DFT results

Formula  System  Functional  Remark  ΔE_onset (O K-edge XAS, relative to the same atom without the defect) [eV]  O K-edge XAS spectral centroid relative to that of the same atom in the absence of the defect [eV]
amorphous InZnO_x (In/Zn = 1/2)  O atom (of a hydroxyl; neighbours In at 2.09 Å (which has 5 O), In at 2.17 Å (6 O); H at 0.980 Å; 0.98 Å from the defect) at interstitial H (charge +1; as a hydroxyl; nearest metals Zn at 2.3 Å, In at 2.6 Å, In at 2.8 Å, In at 2.9 Å and Zn at 3.2 Å)  LAK with a full core hole on r²SCAN geometries  such values missed their lab check; a learned potential made the glass  2.30  0.83